First-principles data

| crystal | case | functional | remark | result |
|---|---|---|---|---|
| (101)-oriented α-cristobalite SiO₂ with a single-silanol surface concentration of 4.9 × 10¹⁴ cm⁻² | C atom (in C8H24N4O3Ta; bonded to 2 H, N and O) of the adsorbed product of the step O-Ta(NMe2)4* + O3 → O-Ta(NMe2)3(NMeCH2-OOOH)* (earlier: Ta(NMe2)5 binds at O-H and loses NMe2 as HNMe2), at a coverage of 0.61/nm² | HSE06 ΔSCF on r2SCAN+rVV10 geometries | its lab check passed, but had no case like this; the product may have lower forms | EB(C 1s) (adsorbate-free surface E_vac = 0, calibrated to one experimental line) 292.40 eV |
| Ru(0001) slab with H adatoms in threefold fcc sites at full monolayer coverage | C atom (in a molecule with no bond to the surface; bonded to H and 2 C; one of 5 alike) of intact adsorbed aniline, at a coverage of 0.99/nm² | RPBE ΔSCF on r2SCAN+rVV10 geometries | its lab check passed, but had no case like this | BE(C 1s) relative to the Fermi edge with single-line experimental calibration 283.84 eV |
| hydroxylated monoclinic ZrO2(-111), with 4.5 bridging OH per nm² | C atom (bonded to 2 H, N and C) of intact adsorbed (3-aminopropyl)triethoxysilane, coverage 0.75 per nm² | HSE06 ΔSCF on r2SCAN+rVV10 geometries | its lab check passed, but had no case like this; a bond of the surface opens | EB(C 1s) (adsorbate-free surface E_vac = 0, calibrated to one experimental line) 290.63 eV |
| bare AlN(10-10) | C atom (bonded to 3 H and C; 2.5 Å above the adsorbate-free surface's top heavy atom) of intact adsorbed AlEt3, coverage 1.08 per nm² | PBEsol ΔSCF on r2SCAN+rVV10 geometries | its lab check passed, but had no case like this; partly dissociated, with a bond stretched by over 18%; at best metastable, as a reacted form is lower | EB(C 1s) (adsorbate-free surface E_vac = 0, calibrated to one experimental line) 289.77 eV |
| amorphous HfO₂ surface with F at an areal density of 6.7 atoms/nm² | C atom (bonded to 3 H and Ga; C-Ga 1.94 Å) of intact adsorbed GaMe3, at a coverage of 0.84/nm² | HSE06 ΔSCF on r2SCAN+rVV10 geometries | its lab check passed, but had no case like this; one small patch, and a learned potential made the glass; the surface is metastable, as it has a lower form | EB(C 1s) (adsorbate-free surface E_vac = 0, calibrated to one experimental line) 288.78 eV |
| uncovered (100) face of Si₀.₅Ge₀.₅, reconstructed into asymmetric dimers with primitive (2×2) periodicity | C atom (bonded to H, 2 C and Ru; one of 8 alike) of intact adsorbed RuCp2, at a coverage of 0.82/nm² | r2SCAN ΔSCF on r2SCAN+rVV10 geometries | its lab check passed, but had no case like this; one random arrangement of the alloy; partly dissociated, with a bond stretched by over 18%; less sure, as electrons probably drifted into a level that the hole pulls down | EB(C 1s) (adsorbate-free surface E_vac = 0, calibrated to one experimental line) 290.07 eV |
| clean h-La₂O₃(0001) surface | C atom (bonded to 3 H and C) of intact adsorbed EtSH, at a coverage of 0.83/nm² | PBEsol ΔSCF on r2SCAN+rVV10 geometries | its lab check passed, but had no case like this; at best metastable, as a reacted form is lower; a little less sure, as it converged slowly | EB(C 1s) (adsorbate-free surface E_vac = 0, calibrated to one experimental line) 290.00 eV |
| Mo(110), with half a layer of O in threefold hollows (2×1) | C atom (in C12H27HfO3; bonded to 3 H and C; one of 9 alike) of reacted Hf(OtBu)4 (split into C12H27HfO3 (on O) and C4H9O (on Mo)), coverage 0.55 per nm² | PBEsol ΔSCF on r2SCAN+rVV10 geometries | its lab check passed, but had no case like this; other products may be lower | BE(C 1s) relative to the Fermi edge with single-line experimental calibration 284.59 eV |